First-principles data

| Formula | Space group | System | Method | Remark | Result |
|---|---|---|---|---|---|
| SrHf₇C₈ (strontium hafnium carbide) | Fmmm, orthorhombic | near configuration | MS1 | - | density of states within about 0.4 eV of the Fermi energy 0.291 states/eV per atom |
| Zr3HfTi2Pd6 | Cmmm | - | DFT (r2SCAN) | - | density of states within about 0.4 eV of the Fermi energy 0.927 states/eV per atom; formation energy referenced to the P4/mmm phases of ZrTiPd₂ and ZrHfPd₂ 2.950 meV atom⁻¹ |
| Y₈Si₃PTe₄ | R3̄m, rhombohedral | Hf_{Y} (next to 3 Si and 3 Te), 1 out of 16 | DFT (r2SCAN) | - | density of states within about 0.4 eV of the Fermi energy 0.241 states/eV per atom |
| alpha-elemental magnesium | - | - | r2SCAN+D3(BJ) | - | density of states within about 0.4 eV of the Fermi energy 0.355 states/eV per atom |
| Ti₃VTe₆ (titanium vanadium telluride) | R3̄, rhombohedral | Hf_{Ti} (6-fold site), 1 out of 12 | DFT (PBEsol) | - | density of states within about 0.4 eV of the Fermi energy 0.707 states/eV per atom; spin polarisation near the Fermi level 11.30 %; net spin magnetization integrated over the cell 7.036 μB; maximum local spin moment 1.735 μB |
| Hf4NiSi | P4/mcc | Al substituting for Ni, 1 in 4 | hybrid DFT (HSE06) | - | density of states within about 0.4 eV of the Fermi energy 0.697 states/eV per atom |
| D019 Ti3Sn | P63/mmc | Ag substituting for Sn, 16.7% Ag | DFT (r2SCAN) | doubtful: the average over energy may be far from the value at the Fermi level itself, and can even change the other way | density of states within about 0.4 eV of the Fermi energy 1.076 states/eV per atom |
| intermetallic PtAu₂Cu₄ | I4/mmm, tetragonal | Al_{Pt}, 1 out of 4 | hybrid DFT (HSE06) | - | density of states within about 0.4 eV of the Fermi energy 0.240 states/eV per atom |
| Sr₂Pd₃P₃ (strontium palladium phosphide) | Immm, orthorhombic | Ba_{Sr} (next to 6 P and 8 Pd), 1 out of 8 | vdW-DF-cx | - | density of states within about 0.4 eV of the Fermi energy 0.375 states/eV per atom |
| copper monoxide | P4₂/mmc, tetragonal | F_{O}, 5% F-doped | DFT (r2SCAN) | - | density of states within about 0.4 eV of the Fermi energy 0.587 states/eV per atom |
| SnGe₅ (tin germanide) | P2₁/m, monoclinic | - | DFT (PBEsol) | - | density of states within about 0.4 eV of the Fermi energy 0.069 states/eV per atom |
| ScRh2CoC | P4/mmm | Pd substituting for Rh, 1 in 12 | hybrid DFT (HSE06) | - | density of states within about 0.4 eV of the Fermi energy 0.232 states/eV per atom |